MnFePtNi3 (110) in P4mm, t_film = 3.7 Å by HSEsol (remark: doubtful: it includes the strain energy of another functional's geometry) => E_surf 1.95 J/m2
Rh2Sn (001) in Pnma, t_film = 16.0 Å by r2SCAN meta-GGA => E_surf 1.65 J/m2
Nb3WC4 (11-20) in R-3m, t_film = 4.7 Å by PET-OMat-S (machine-learned potential) => E_surf 2.63 J/m2
MgAg3 (0001) in P63/mmc, t_film = 9.5 Å by r2SCAN+SOC (remark: doubtful: it includes the strain energy of another functional's geometry) => E_surf 0.91 J/m2
NiGeP3 (010) in Cc, t_film = 10.6 Å by HISS (remark: doubtful: it includes the strain energy of another functional's geometry) => E_surf 0.65 J/m2
half-Heusler YbPtSb (110), t_film = 9.2 Å by HSE06 hybrid DFT (remark: doubtful: it includes the strain energy of another functional's geometry) => E_surf 0.75 J/m2
NiAs-type aluminum phosphide (11-20) in P63/mmc, t_film = 7.2 Å by WC (remark: doubtful: it includes the strain energy of another functional's geometry) => E_surf 0.89 J/m2
LuPb2 (100) in I4/mmm, t_film = 11.5 Å by r2SCAN meta-GGA => E_surf 0.73 J/m2
VCoNi2Si5 (100) in Imm2, t_film = 5.7 Å by r2SCAN+rVV10 => E_surf 2.12 J/m2
LaPb (001) in I41/amd, t_film = 22.1 Å by DFT-LDA (remark: doubtful: it includes the strain energy of another functional's geometry) => E_surf 0.66 J/m2
Mg4Rh5Zn in P4/mmm, (110) surface, 8.7 Å film by r2SCAN meta-GGA => E_surf 1.70 J/m2
SrHgPb (11-20) in P63mc, t_film = 5.0 Å by PET-OMat-S (machine-learned potential) => E_surf 0.53 J/m2